Zr2WSi6 (C222) was studied in SevenNet-0 (machine-learned potential) (remark: without LO-TO splitting), where its highest-frequency Γ mode without LO–TO splitting equals 375 cm^-1.

CsCdTlCl6 (P312, #149) was studied in DFT (LDA), where its minimum optical phonon frequency ω_min at the Γ point (imaginary modes negative) equals 32.92 cm^-1.

Within Stillinger-Weber (force field), Cd2Zn3S2Se3 (R3m) (-2% biaxial strain in the (11-20) plane) is found to have an atomic volume of 22.9 Å^3/atom.

ZnCd2HgSe4 (Cm) was studied in DFT (LDA), where its bulk elastic modulus equals 58 GPa.

SrMg2Sn2 (I4/mmm) (+2.4% uniaxial strain along [110]) was studied in vdW-DF-cx, where its atomic volume equals 28.4 Å^3/atom.

Within hybrid DFT (HSE06), MgCd2Sn2Se5 (R3m, #160) is found to have a formation energy from the elements of -0.66 eV per atom.

ZnNbPt2 (P4/mmm, #123) was studied in DFT-PBEsol (remark: doubtful), where its average vF equals 6.146 10⁵ m/s.

Within r2SCAN-L, CsNaCdTe2 (I-4m2, #119) is found to have a formation energy from the elements of -0.99 eV per atom.

Hf3GeO8 (I-42m, #121) was studied in GLLB-SC, where its theoretical Eg equals 7.57 eV.

Within DFT-PBEsol, SrMoO4 (strontium molybdate) (Cmcm, #63) is found to have a formation energy from the elements of -2.55 eV per atom. Experimentally, SrMoO4 (I41/a) has a formation enthalpy of -370 kcal/mol, or -2.67 eV/atom (298 K).

La3Zn2Ge (P4/mmm, #123) was studied in SevenNet-l3i5 (machine-learned potential), where its GH equals 16.20 GPa, its Hill-averaged Young's modulus equals 43.88 GPa, its C11 equals 60.56 GPa, its C12 equals 45.16 GPa, its C13 equals 45.06 GPa and its C33 equals 58.82 GPa.

Within PBEsol+DMFT, LiTiRhPb (F-43m, #216) is found to have a theoretical Eg of 0.88 eV.

Ba2RuZnO6 (Fm-3m) (-2% uniaxial strain along [111]) was studied in PBEsol+SOC (remark: not the ground state), where its total magnetic moment per atom equals 0.20 μB/atom.

CdCuSi (F-43m) was studied in DFT-PBEsol, where its Debye temperature ΘD from the average sound velocity equals 254.5 K.

PdNi3Si2 (P4mm, #99) was studied in DFT (r2SCAN), where its resistivity ρ at 300 K equals 12.9 μΩ·cm.

Within optPBE-vdW, LaYPd2 (P4/mmm) is found to have an average DOS within approximately ±0.2 eV of the Fermi level of 0.840 states/eV per atom and an average vF of 4.486 10⁵ m/s.

TiAg3 (P63/mmc, #194) (-2% biaxial strain in the (0001) plane) was studied in MACE-MPA-0 (machine-learned potential), where its E_strain equals 7.859 meV per atom and its mean in-plane normal stress in the tension-positive convention equals -3.841 GPa.

ordered In0.75Ga0.25As0.25P0.25Sb0.5 (Cm, #8) (-0.5% biaxial strain in the (001) plane) was studied in DFT-PBEsol, where its atomic volume equals 28.9 Å^3/atom.

LiAgHgSiSe3Te (P1, #1) was studied in DFT-PBEsol, where its electron effective mass equals 0.12 mₑ.

Ga4BNP4 (Cm, #8) was studied in DFT-PBEsol, where its orientationally averaged effective hole mass (harmonic average) equals 0.235 mₑ.

Within hybrid DFT (HSE06), ZrNb3C4 (Pmmm, #47) is found to have an atomic volume of 11.4 Å^3/atom.

BeAl2Te3Se (P1) was studied in DFT-PBEsol, where its theoretical Eg equals 1.54 eV.

Within WC, VMoC (P31m, #157) is found to have a theoretical Eg of 0.00 eV. In the lab, VMoC (hexagonal) shows a band gap of 0 eV (a metal, no gap).

MoRu3RhAl3 (Amm2) was studied in BLYP, where its atomic volume equals 14.5 Å^3/atom.